Calculated properties

We ran DFT (r2SCAN) on orthorhombic VMnCuO$_{4}$ (space group Cmcm, No. 63) and found that its calculated density is 4.86 g/cm³, its energy relative to competing phases is 33 meV atom⁻¹ and its atomization energy per atom is 5.29 eV per atom.

When monoclinic FeCuAg$_{2}$O$_{4}$ (space group P2/m, No. 10) is calculated with r2SCAN+U, the bulk modulus K is 148 GPa.